| Compound | Space group | Case | Theory | Remark | Result |
|---|---|---|---|---|---|
| elementary step Ta(CH3)3Cl2* + AlCl3* → Ta(CH3)3Cl* + AlCl4* on Al-terminated Al3Ta(110) | - | - | harmonic transition-state theory on r²SCAN+rVV10//rev-vdW-DF2 | the same calculation in rev-vdW-DF2 missed its lab check on barriers; an adsorbed state has a lower form, perhaps behind a barrier; the barrier may be too low, as DFT didn't follow the whole path | 200 °C forward rate constant per site at unit coverages, log10(k/s⁻¹) 5.1; 300 °C forward rate constant per site at unit coverages, log10(k/s⁻¹) 6.1; 400 °C forward rate constant per site at unit coverages, log10(k/s⁻¹) 6.9 |
| Al2O3 on indium-terminated (001) InAs | - | Al atom (bonded to 5 O at 1.78 to 1.98 Å; 6.2 Å into the amorphous Al2O3 from the interface) in a stack | PBEsol ΔSCF on HSE06 geometries | atoms' shifts narrowly missed their lab check; one small model of the interface; the frozen core made Al's shifts 12% off in test molecules | ΔBE(Al 2p) vs. the amorphous Al2O3 interior mean -0.35 eV; initial-state (IS) term of the Al 2p core-level shift (CLS) with the mean line inside the amorphous Al2O3 taken as zero -0.33 eV; screening contribution to the Al 2p binding energy shift relative to the average in the amorphous Al2O3 interior -0.02 eV |
| HfI4 on the 2×1 Si(100) surface, each dimer half OH- and half H-terminated, with the OH ends all on one side of the row | - | adsorbed as the whole molecule, 0.85 per square nanometre | r²SCAN+rVV10 | - | total Bader charge summed over the adsorbate atoms, net of nuclear charge 0.03 e; vacuum level shift ΔE_vac due to adsorption 0.88 eV |
| Ge_Ru in the outermost atomic layer of Ru(0001) | - | - | BEEF-vdW on rescaled rev-vdW-DF2 geometries | the same calculation in rev-vdW-DF2 missed its lab check on pure metals | substitutional formation energy E_form (Ge supplied by solid germanium, Ru removed to solid ruthenium) -1.44 eV; E_seg (vs. equivalent site 4.2 Å deep, negative when this site is preferred) -1.68 eV |
| decomposition of adsorbed Mo(C6H6)(CO)3 to adsorbed Mo(CO)3 and adsorbed C6H6 on the Mo(110) surface | - | - | harmonic transition-state theory on r²SCAN+rVV10//rev-vdW-DF2 | the same calculation in rev-vdW-DF2 missed its lab check on barriers; it probably has a faster way to split; only an estimate, as no saddle converged | log₁₀ of the forward rate constant kf (s⁻¹) at 200 °C 2.4; log₁₀ of the forward rate constant kf (s⁻¹) at 300 °C 4.5; log₁₀ of the forward rate constant kf (s⁻¹) at 400 °C 5.9; log10 of the reverse rate constant in s⁻¹ at 300 °C, per site at unit coverages -5.1; log10 of the reaction probability per gas-surface collision at 300 °C 0.0 |
| free pair of neutral sodium and yttrium atoms | - | ΔE = E_pair − ΣE_atom, lowest electronic state identified | scalar-relativistic Hartree-Fock | not checked against measurements | pair potential V(r) at r = 1.8 Å 6.070 eV; pair potential V(r) at r = 2 Å 3.479 eV; pair potential V(r) at r = 2.2 Å 2.080 eV; pair potential V(r) at r = 2.4 Å 1.262 eV; pair potential V(r) at r = 2.6 Å 0.775 eV; pair potential V(r) at r = 2.8 Å 0.509 eV |
| free pair of neutral manganese and iron atoms | - | collision treated classically, repulsive wall only, lowest state found, as a function of relative translational energy | scalar-relativistic ωB97M-V | not checked against measurements | momentum-transport cross section for collisions at 100 eV 2.86 Å²; momentum-transport cross section for collisions at 300 eV 1.81 Å²; momentum-transport cross section for collisions at 1000 eV 1.00 Å²; momentum-transport cross section for collisions at 3000 eV 0.530 Å² |
| gas-phase negative ion formation via e⁻ + Si(O)H(OH) → SiH(OH) + O⁻ | - | - | B2GP-PLYP-D3(BJ)//ωB97X-D3(BJ) | not checked against measurements | thermochemical threshold at 0 K 4.94 eV |
| InGaZnO4 (amorphous, quench rate = 3 K/ps) | - | O vacancy (charge +1; the missing O was bonded to 1 In, 1 Ga and 2 Zn; nearest metals Zn at 1.9 Å, Ga at 2.0 Å, In at 2.5 Å, Zn at 2.9 Å and Ga at 3.7 Å) | hybrid DFT (HSE06) | not checked against measurements; a learned potential made the glass | energy of charge state q minus the mean energy of states q−1 and q+1 (q is never stable when positive) 0.87 eV |
| free pair of neutral strontium and iridium atoms | - | lowest electronic state found, head-on collision, vs. center-of-mass energy | scalar-relativistic ωB97M-V | not checked against measurements | minimum approach distance at an energy of 300 eV 0.947 Å; minimum approach distance at an energy of 1000 eV 0.707 Å; minimum approach distance at an energy of 3000 eV 0.519 Å |
| thermal ALD of RhSi on silicon-terminated RhSi(011) (MnP structure type, b < a < c) with dicarbonyl(cyclopentadienyl)rhodium(I) as the precursor followed by SiH2Cl2 as the co-reactant | - | doses: 10 Pa for 2 s then 100 Pa for 10 s, with 5 s purges | a mean-field microkinetic model on RPBE//rev-vdW-DF2 (worse than guessing on published processes) | this model missed its lab check; the model has no sink for the precursor's carbon, so any that stays limits growth; some by-products' volatility is assumed; no growth of RhSi; that may be false, as this functional puts deposition too far uphill | net growth per cycle (GPC) of Rh at 100 °C 0.00 atoms/nm²; net growth per cycle (GPC) of Si at 100 °C 0.00 atoms/nm²; net growth per cycle (GPC) of Rh at 200 °C 0.00 atoms/nm²; net growth per cycle (GPC) of Si at 200 °C 0.00 atoms/nm²; net growth per cycle (GPC) of Rh at 300 °C 0.00 atoms/nm²; net growth per cycle (GPC) of Si at 300 °C 0.00 atoms/nm² |
| an extra La atom in hydrogenated amorphous silicon carbonitride (SiCN:H) with 39% H | - | charge +2, Fermi level at mid-gap, mean over cells' lowest sites | PBEsol on r²SCAN geometries | not checked against measurements; the glass is a bond-switching model; the glass settled further in some cells | E_sol (ref. bulk La) 1.20 eV; E_sol vs. isolated La atom -3.55 eV |
| non-crystalline HfO2 confined between the (001) faces of two TiN electrodes | - | N atom (bonded to 5 Ti at 2.12 to 2.23 Å and 1 Hf at 2.16 Å; 2.9 Å from the defect's centre; in the electrode's outer plane) at an N vacancy (in the electrode's outer plane) in a stack | DFT (r2SCAN) | one small model of the interface; the stack has a lower, rebuilt form | ground-state Bader charge of N -1.90 e |
| amorphous ternary oxide containing indium and gallium in a mole ratio of 1 to 2 | - | O atom (bonded to 2 In and 1 Ga; 3.16 Å from the defect) at an O vacancy (charge +2; the missing O was bonded to 1 In and 2 Ga; nearest metals In at 1.9 Å, Ga at 2.0 Å, Ga at 2.1 Å, In at 3.3 Å and In at 3.4 Å) | LAK on r²SCAN geometries | such values missed their lab check; a learned potential made the glass; includes a lasting rearrangement of the glass | ¹⁷O QCC (C_Q) 5.23 MHz |
| gaseous BMe3(AsH3) | - | name: (arsine)trimethylboron | ωB97M-V//ωB97X-D3(BJ) | - | positive-ion energy change on relaxing from the neutral's geometry -1.11 eV |
| H on O's site in a stack of monoclinic HfO2(001) between Ti3AlC(001) electrodes | - | 1.6 Å from the electrode's outer plane at interface 1, at a site bonded to 2 Hf + 1 Ti, 7.5×10¹³ per cm² | LAK | one site in one model; only its sign was checked against measurements | electron barrier shift (positive for an increase in effective work function) 0.12 eV |
| O atom elimination from HNO upon gas-phase electron capture to leave the NH⁻ anion | - | - | r²SCAN-D4//ωB97X-D3(BJ) | not checked against measurements | thermochemical threshold at 0 K 4.62 eV |
| free-standing α-Ga2O3 in the corundum structure (R-3c, (01-12) slab, thickness = 8 cation layers) | - | 1 adsorbed H2O per face per 27 Å² surface unit cell, indices based on a 5.0 × 5.0 × 13.4 Å unit cell | LDA on r²SCAN+rVV10 geometries | not checked against measurements; sensitive to the arrangement of H | size of the vacuum-level shift from one face to the other 0.00 eV |
| gaseous MoCl4Br⁻ | - | triplet, anion of: bromotetrachloromolybdenum | r²SCAN-D4//ωB97X-D3(BJ) | the singlet is spin-contaminated, so the true gap is probably about twice this | triplet-to-singlet electronic energy change 0.38 eV |
| gas-phase dissociation Zr(NEt2)4 → Zr(NEt2)3 + NEt2 | - | - | ωB97M-V//ωB97X-D3(BJ) | not checked against measurements | bond dissociation energy at 0 K 3.84 eV |
| ZB GaN containing 16.7% zinc and 16.7% titanium (cation basis) | - | fully relaxed, single Ga32Zn8Ti8N48 SQS | DFT (r2SCAN) | not checked against measurements | relative energy with respect to the wurtzite phase 1.6 meV per formula unit |
| nitrogen-on-oxygen substitutional defect in In2O3 (amorphous) | - | In–O bond distances of 2.09, 2.10 and 2.17 Å at this oxygen site before the defect is introduced | hybrid DFT (HSE06) | a learned potential made the glass; not checked against measurements, and a related check on crystals missed; a single hole may be bound too weakly; one site in one model | (+1/0) defect level below the bottom of the conduction band 1.04 eV; (0/−1) defect level below the bottom of the conduction band -0.34 eV; (+1/0) defect level above the top of the valence band 0.88 eV; (0/−1) defect level above the top of the valence band 2.26 eV |
| wurtzite AlN(0001) thin-film capacitor with its top and bottom W(110) electrodes shorted together | - | 8 cation planes thick, bcc W strained to fit the film, abrupt single-domain model, at the interface that the polarization points away from | r²SCAN+rVV10 | not checked against measurements | distance along the interface normal from the film's last cations to the 1st electrode layer 2.62 Å; buckling Δz of the first electrode plane 0.05 Å; area-normalized Bader charge of the adjacent half-electrode 4.12 e/nm²; mean QTAIM charge of the outermost N atoms in the film -2.16 e; max. height of film N above the film's terminating cation layer 0.73 Å |
| amorphous Ga-Zn oxide (Ga:Zn = 5:1) | - | Ga atom (neighbours O at 1.81, 1.87, 1.90 and 1.92 Å; nearest metal Ga at 3.08 Å; 4.01 Å from the defect) at an O vacancy (charge +1; the missing O was bonded to 3 Ga; nearest metals Ga at 1.8 Å, Ga at 1.9 Å, Ga at 2.9 Å, Zn at 3.7 Å and Ga at 3.7 Å) | LAK on r²SCAN geometries | not checked against measurements; a learned potential made the glass; the isotropic part lacks core polarization; this form is never the stable one in HSE06 | isotropic ⁶⁹Ga hyperfine interaction A_iso 245 MHz; smallest-magnitude principal component of the ⁶⁹Ga HFC tensor 238 MHz; principal ⁶⁹Ga HFCC (middle in magnitude) 238 MHz; ⁶⁹Ga hyperfine principal value (largest in magnitude) 258 MHz |
| amorphous SiO2 with 4.1 F per nm² | - | etch step (*O)SiF3 + ClF3(g) → *OClF2 + SiF4(g) (ClF3 breaking the last Si-O back bond; once the site has reacted with 1 HF), at the Si that starts bonded to F at 1.56, F at 1.57, F at 1.57 and O at 1.61 Å, whose 1.61 Å bond breaks, 1.45 nm² cell | r²SCAN+rVV10 | one edge is a state of the slab's back; one patch of a glass that a learned potential made; one site of one small amorphous model; the surface is metastable, as it has a lower form | computed band gap of the thin slab before the reaction step, including surface states 6.46 eV; computed Eg of the thin slab at the TS, surface states included 2.72 eV |
| gaseous SiH3 | - | name: silyl radical | r²SCAN-D4//ωB97X-D3(BJ) | this method's mean absolute error is over its lab check's limit | adiabatic EA 1.27 eV |
| outward diffusion of O at the ferromagnetic Co(0001) surface | - | 2.1 O atoms/nm², from its most stable site up to 2.15 Å deep to that on the surface | RPBE + harmonic transition-state theory on rescaled rev-vdW-DF2 geometries and vibrations | - | log₁₀ rate constant (s⁻¹) at 200 °C 13.0; log₁₀ rate constant (s⁻¹) at 300 °C 13.1; log₁₀ rate constant (s⁻¹) at 400 °C 13.1 |
| the reaction Ta(N(CH3)2)3(NH)* → Ta(N(CH3)2)3* + NH* on N-terminated ε-TaN(10-11) | - | - | r²SCAN+rVV10//rev-vdW-DF2 | this method puts whole depositions too far uphill | ΔrE for separately adsorbed species 0.15 eV |
| CuAl2 | I4/mcm | Rh on Cu's site | PBEsol on r²SCAN geometries | not checked against measurements | Rh impurity formation energy, referenced to bulk Rh and bulk Cu -1.53 eV |
| indium-doped wurtzite GaN (33.3% of cation sites) | - | (0001) film, εxx = εyy = 0%, single SQS cell (Ga32In16N48), single ferroelectric domain | DFT-LDA | the same calculation in r2SCAN+rVV10 missed its lab check | d33,f along the film normal 2.92 pm/V |
| gaseous NiS | - | name: nickel monosulfide | CCSD(T)//ωB97X-D3(BJ) | not checked against measurements; a ground state's spin is unsure; spin-contaminated; not a one-electron transition, so may not be a spectrum's first strong band | VDE (anion) 1.74 eV |
| SiF2CH3* ⟶ SiFCH3* + F* at the Si-terminated (011) facet of PtSi (lattice constants b < a < c) | - | - | r²SCAN+rVV10//rev-vdW-DF2 | not checked against measurements | ΔrE for separately adsorbed species -0.14 eV |